Calculations on GaLaH6 [R-3m] with r²SCAN yield an atomic volume of 9 Å³/atom.